Calculated properties

Mg1 Pb1 Se3 Sn1 (space group C2)
functional: hybrid DFT (HSE06)
calculated band gap: 0.8 eV

Cl6 Mn1 Tl2 (space group Fm-3m)
functional: PBEsol+DMFT
calculated band gap: 1.4 eV

HfPd4In3 (space group I4/mmm), (100) surface, 11.6 Å film
functional: hybrid DFT (HSE06)
calculated band gap: 0.0 eV

Hf8 Sn1 (space group I4/mmm)
functional: HISS
calculated band gap: 0.0 eV